Calculated properties

According to r²SCAN-D4/SMD//B3LYP-D4, the aqueous-phase hydrolysis of the Zr-O linkage by H3O⁺ in the Zr(OH)3-OZr(OH)3 cluster representing ZrO2 (hydrolytic pathway, 1 M etchant, 6 added explicit waters) (remark: this method missed its lab check; includes the metal's uptake of water; the metal may hold too few waters; forms with a further bridge, which can be much lower, were left out) has a free energy of the pre-reaction complex with respect to the isolated reactants at 25 °C of -127.1 kJ mol⁻¹, a Gibbs energy of the transition state relative to the separated reactants (Zr-O forms and Zr-O breaks, 25 °C) of -67.6 kJ/mol and a free energy of the product complex with respect to the isolated reactants at 25 °C of -96.1 kJ mol⁻¹. At the CCSD(T)//ωB97X-D3(BJ) level, the gas-phase dissociative electron attachment e⁻ + Ge(allyl)Cl3 → Ge(allyl)Cl2⁻ + Cl (remark: not checked against measurements) shows a thermodynamic threshold energy at 0 K of 0.94 eV. At the HSE06 level, Mg on Hf's site next to Si on Hf's site in monoclinic HfO2 (space group P21/c) (charge -1, spin 1/2, about C1 symmetry, nucleus: Hf with 7 O at 2.00 to 2.26 Å, 2.2 Å from the atom with the most spin) (remark: this charge is never the stable one) shows a net unpaired spin inside the atomic Voronoi polyhedron of -0.015 electrons, an integrated s spin density inside the atomic PAW sphere of -0.001 electrons, an atomic p spin population ρp (PAW sphere) of -0.001 electrons and a d contribution to the site's PAW-sphere spin magnetisation of -0.014 electrons. At the r2SCAN level, an Au interstitial (Au(i)) in gallium nitride (charge +1, atom: Ga with 3 N at 1.87 to 2.05 Å, 1 Au at 2.26 Å and 2 Ga at 2.53 Å, part of the defect) shows a ground-state Bader charge of Ga of 1.49 e and a change in Ga Bader charge relative to the perfect crystal of -0.12 e. According to B3LYP-D4/C-PCM with 12 explicit outer waters, aqueous [Sn(C2O4)2]²⁻ (seesaw, singlet, ligand bound by 4 carboxyl O; ligand, in any protonation state: oxalate) has an average Sn–O(carboxyl) bond length of 2.291 Å, a total number of HBs donated to the outer solvating waters of 0.00 and a H-bond count with outer waters (solute as acceptor) of 8. According to PBEsol, the band of the up-and-down vibration of H bonded to three Mo (mixed with the in-plane vibration of H bonded to three Mo; one mode per cell) at the reacting site after the step AlHMe2 → AlMe2* + H* on bare Mo(110) (1.1 nm² cell) (remark: such values missed their lab check in r2SCAN+rVV10; the product may have lower forms) has a harmonic vibrational frequency of 1241 cm-1. According to binary-encounter-Bethe (BEB) theory on G0W0 levels//ωB97X-D3(BJ), gaseous PdO (name: palladium monoxide) (remark: not checked against measurements) has a total cross section for ionization by electron impact at 10 eV of 0.115 Å², a total cross section for ionization by electron impact at 12 eV of 0.718 Å², a total cross section for ionization by electron impact at 15 eV of 1.98 Å², a total cross section for ionization by electron impact at 20 eV of 3.80 Å², a total cross section for ionization by electron impact at 30 eV of 6.06 Å² and a total cross section for ionization by electron impact at 50 eV of 7.96 Å². According to HSE06, Zn on Al's site in wurtzite AlN (space group P63mc) (charge 0, spin 1/2, about C3v symmetry, nucleus: Al with 4 N at 1.85 to 1.91 Å, 3.76 Å from the atom with the most spin, mean of 6 alike) (remark: the isotropic part lacks core polarization) has a principal ²⁷Al hyperfine coupling of smallest magnitude of -1.56 MHz, an intermediate-magnitude principal value of the ²⁷Al hyperfine tensor of -2.37 MHz and an aluminum-27 A-tensor principal value with the largest magnitude of -2.44 MHz. At the rev-vdW-DF2 on r²SCAN+rVV10 geometries level, the reaction Ga-O + CH3OH → Ga-OCH3 + H-O of one molecule with one Ga-O bond in InGaZnO4 glass (at one 1.85 Å bond picked as typical, with the attacked Ga bonded to 4 O, and the leaving O to 1 Ga, 1 Zn and 1 In at angles of 112° and 119° to the bond) (remark: the same calculation in r2SCAN+rVV10 missed its lab check on reaction energies; a learned potential made the glass; other bonds change too; the search is unsure in glasses with a metal; the molecule falls apart with no barrier; the attacked bond doesn't fully break) shows a product-state energy with the free molecule plus empty glass as the zero of energy (negative = more stable) of 2.43 eV. According to PBEsol on r²SCAN geometries, diffusion of interstitial Ge in cubic nickel disilicide (space group Fm-3m, cubic) (remark: not checked against measurements) has a migration barrier in all three dimensions of 0.74 eV and a solution energy at the highest saddle point, relative to bulk Ge of 5.05 eV. According to r²SCAN ΔSCF, an O atom (of a hydroxyl; neighbours Zn at 1.95 Å (which has 4 O), Zn at 2.00 Å (4 O); H at 0.983 Å; 0.98 Å from the defect) at interstitial H (charge +1; as a hydroxyl; nearest metals Zn at 2.4 Å, Zn at 2.6 Å, Zn at 3.1 Å, Ga at 3.1 Å and Zn at 3.1 Å) in amorphous Ga-Zn oxide (Ga:Zn = 1:5) (remark: a learned potential made the glass; without the cell's charged background, about 0.2 eV higher per unit of positive charge) has a ΔBE(O 1s) relative to the O mean in the defect-free film of 1.34 eV. According to a mean-field microkinetic model on optB88-vdW//rev-vdW-DF2 (worse than guessing on published processes), thermal ALD of ZrSi2 on Si-terminated ZrSi2(021) (axes c < a < b) from Zr(N(CH3)2)3Cp, then Si2Cl6, then H2 (doses: 10 Pa for 2 s then 100 Pa for 10 s then 100 Pa for 10 s, with 5 s purges) (remark: this model missed its lab check; the model has no sink for the precursor's carbon, so any that stays limits growth; no growth of ZrSi2, with solid Si3N4 favoured; that may be false, as this functional puts deposition too far uphill) has a net Si atom uptake per ALD cycle at 400 °C of 0.012 atoms/nm² and a net Zr atom uptake per ALD cycle at 400 °C of 0.0059 atoms/nm². At the PBEsol on HSE06 geometries level, Mg on Si's site in 3C-SiC (space group F-43m) (3C polytype, charge 0, spin 1, about C3v symmetry, nucleus: Si with 4 C at 1.84 to 1.89 Å, 1.84 Å from the atom with the most spin, mean of 3 alike) shows a net unpaired spin inside the atomic Voronoi polyhedron of 0.004 electrons. At the optB86b-vdW level, a bilayer of GaSe-type Ga2SSe (S-Ga-Ga-Se from the bottom) on GaS midway between AbbA BaaB and AbbA CbbC stacking (site order bottom to top, uppercase = anion, coherently strained layers) (remark: not checked against measurements) shows an electrostatic potential offset between vacuum plateaus (top minus bottom) of 249.9 mV. At the r²SCAN+rVV10 level, a top Mg atom (originally bonded to 5 F) carrying 1 N2H4 on (110) facet of MgF2 (surface unit cell of 1.58 nm²) shows a Bader charge on Mg of 1.79 e, a Σq_Bader over the ligands of 0.05 e, a Mg atom outward displacement of 0.06 Å, a smallest bond length linking the magnesium atom to the surface of 1.96 Å and a remaining surface coordination of the Mg atom, ligands excluded of 5. At the RPBE on r²SCAN geometries level, Ag on N's site in V2N (space group P-31m) (the lowest of the inequivalent sites, rich limits set by the pure elements or spontaneous vacancies, ignoring other compounds) (remark: not checked against measurements) shows an Ag impurity formation energy in the V-rich limit, referenced to bulk Ag of 5.58 eV and an Ag impurity formation energy in the N-rich limit, referenced to bulk Ag of 8.12 eV. According to r²SCAN+rVV10, an N atom (bonded to 2 C and Hf; one of 2 alike) of intact adsorbed Hf(NMe2)4 on bare β-Si3N4(10-10) (coverage 0.76 per nm²) (remark: at best metastable, as a reacted form is lower; a bond of the surface opens) has a distance from N to its nearest bonded C neighbour of 1.44 Å, a maximum N–C bond length of 1.45 Å, a r(N-Hf) of 1.96 Å and a height along the surface normal, measured from the adsorbate-free slab's topmost heavy atom of 3.1 Å. According to rev-vdW-DF2 with HSE06 band edges, a Ga atom occupying a Zn lattice site (Ga(Zn)) in orthorhombic ordered Mg0.5Zn0.5O (space group Pmc21, orthorhombic) (ordered alloy, chemical potentials referenced to the elemental phases) (remark: not checked against measurements) has a ΔHf (EF = E_VBM + Eg/2) of -1.65 eV and a thermodynamically stable charge state at EF = E_VBM + Eg/2 of 1 e. According to PBEsol, Ruddlesden-Popper Sr5Ti4O13 with 2 Sn for Ti in 2 formula units (lowest arrangement found, stress-free, space group Cc, the ideal Ruddlesden-Popper cell's axes a ≤ b, single domain at 0 K and fixed strain) (remark: the same calculation in r2SCAN+rVV10 missed its lab check; functionals disagree over twofold along one direction; functionals disagree on whether it's polar; the cell is polar, so this may be a frozen ferroelectric's response) has a smallest eigenvalue of the static dielectric tensor of 28.2, an intermediate principal static relative permittivity of 131 and a maximum static dielectric eigenvalue ε_max of 153. At the HSE06-D3(BJ)//r²SCAN+rVV10 level, the reaction Br* + H* → HBr(g) (recombinative desorption) at facing atoms of two dimer rows (Ge-Br and Sn-H) on H-terminated Ge(001)-(2×1) except at the reaction site (surface cell area 2.56 nm²) (remark: r2SCAN+rVV10 missed its lab check on barriers; a spin crossing wasn't calculated; a state with two lone dangling bonds may have a lower, spin-polarized form; no saddle was found) shows an activation energy of 2.34 eV. At the binary-encounter-Bethe (BEB) theory on G0W0 levels//ωB97X-D3(BJ) level, gaseous GaMe3 (name: trimethylgallium (TMGa)) (remark: not checked against measurements) shows a total cross section for ionization by electron impact at 70 eV of 13.2 Å², a total cross section for ionization by electron impact at 100 eV of 12.8 Å², a total cross section for ionization by electron impact at 200 eV of 10.2 Å², a total cross section for ionization by electron impact at 500 eV of 6.18 Å² and a total cross section for ionization by electron impact at 1000 eV of 3.84 Å². According to r2SCAN, a Ga atom (bonded to 4 O; 2.80 Å from the defect) at an O vacancy (charge 0; the missing O was bonded to 3 In and 1 Ga; nearest metals In at 1.7 Å, In at 2.3 Å, Ga at 2.5 Å, Ga at 2.8 Å and In at 2.8 Å) in amorphous In-Ga-Zn-O (In:Ga:Zn = 2:3:1) (remark: such values missed their lab check; a learned potential made the glass; the sign means little, as η is near 1) has a C_Q (e²qQ/h) of ⁷¹Ga of -20.4 MHz and an asymmetry parameter of the nuclear quadrupole interaction of 0.98. At the LAK on r²SCAN geometries level, an O atom (bonded to 3 Ga at 1.83 to 1.96 Å) in gallium zinc oxide (amorphous, 5 Ga per 1 Zn) (quenched structure 7, no defects) (remark: such values missed their lab check; a learned potential made the glass) shows a C_Q (e²qQ/h) of ¹⁷O of 4.90 MHz. According to HSE06, Sn on Si's site next to a vacancy of Si in α-quartz SiO2 (space group P3221) (in its lowest form at each charge) (remark: depends on the cell's size; it may have changed its form; not checked against measurements) has a ΔE^f (q = 0, hydrostatic, ΔV/V0 = +1.5%) of -3 meV.